DFT results

PBEsol+SOC run on FeNiAg2 [P4mm] finished: total magnetic moment per atom = 0.8 μ_B/atom
DFT-r2SCAN run on CrFeH [Pmma, #51] finished: density of states within about 0.2 eV of the Fermi energy = 0.727 states/eV per atom
MACE-MPA-0 (machine-learned potential) run on Ag6NbPS8 [P-4m2, #115] (remark: without LO-TO splitting) finished: maximum zone-center phonon frequency (no LO-TO splitting) = 516 cm-1
DFT-PBEsol run on Na2S2Sr [I4/mmm, #139] finished: volume = 22 Å^3/atom
SevenNet-0 (machine-learned potential) run on HfPdNiAl [P63mc] finished: volume = 16 Å^3/atom
DFT-PBEsol run on Cl6CsI [R-3, #148], under biaxial strain of -1.5% in the (0001) plane (remark: doubtful) finished: harmonic mean of the directional hole effective masses = 3.237 m_e
DFT (LDA) run on AgPd2Zn [Fm-3m, #225], using the MgPd2Ag cell parameters finished: density of states within about 0.2 eV of the Fermi energy = 0.202 states/eV per atom, Fermi-surface average of vF = 9.013 10⁵ m/s
PET-OMat-S (machine-learned potential) run on CPb8Si7 [R3m, #160] finished: Voigt–Reuss–Hill shear modulus = 15.50 GPa, Young's modulus (Voigt–Reuss–Hill average) = 41.59 GPa, C11 = 65.06 GPa, C12 = 27.61 GPa, C13 = 34.50 GPa, C33 = 72.99 GPa
DFT-r2SCAN run on CoFeRhV [Pmmm, #47] (remark: doubtful) finished: density of states within about 0.2 eV of the Fermi energy = 0.695 states/eV per atom, Fermi-surface average of vF = 3.307 10⁵ m/s, spin polarization P close to the Fermi level = -84.00 %, Voigt–Reuss–Hill shear modulus = 86.74 GPa, Young's modulus (Voigt–Reuss–Hill average) = 225.9 GPa, largest atomic spin magnetic moment = 2.880 μ_B
DFT-HSE06 run on Al2Ga3N4Sb [Cm, #8] finished: calculated E_gap = 0.0 eV
DFT-PBEsol run on Al2Ga4PSb5 [R3, #146], under biaxial strain of -1.5% in the (10-10) plane finished: E_strain = 4.438 meV per atom, mean in-plane stress (negative in compression) = -1.732 GPa
DFT-r2SCAN run on B8 beryllium telluride finished: density of states within about 0.2 eV of the Fermi energy = 0.143 states/eV per atom